Simulation summary

[r2SCAN meta-GGA] Ga6AuLa (P4/mmm), under biaxial strain of +2% in the (100) plane (remark: without LO-TO splitting): highest Γ-point phonon frequency = 242 cm⁻¹
[PET-OMAD-S (machine-learned potential)] InCu4Y (F-43m): atomic volume = 15.1 Å³ per atom
[r2SCAN+rVV10] Rb2TeBr3Cl3 (Cm): atomic volume = 31.6 Å³ per atom
[HSEsol+SOC] CuCaBa (P4/nmm): calculated energy band gap = 0.00 eV
[PBEsol+DMFT] GaRu2Hf3 (P4/mmm): largest long-lived d-shell local moment in the paramagnetic state = 0.119 μ_B, instantaneous d-shell moment (maximum over sites) = 1.484 μ_B, effective mass enhancement = 1.094
[HSE06 hybrid DFT] Ti2Sr2Ba2Te3Se5 (P1): ρ_calc = 4.632 g/cm^3, mean distance to the closest neighbouring atom = 2.661 Å, cell length a = 7.333 Å, b-axis lattice constant = 7.462 Å, lattice parameter c = 9.183 Å, mean nearest-neighbour distance of Se = 2.353 Å
[GW (G₀W₀@HSE06)] LiNaRb2Se2 (P-4m2), fixed Rb2NaLiS2 cell: calculated minimum direct band gap = 4.764 eV
[DFT (PBEsol)] KInS (P21/m): mh* (harmonic average over directions) = 0.423 m_e, polycrystalline shear modulus in the Voigt-Reuss-Hill approximation = 12.11 GPa, Hill-averaged Young's modulus = 29.51 GPa, ν_VRH = 0.219, longitudinal acoustic velocity (polycrystalline average) = 3.065 km s⁻¹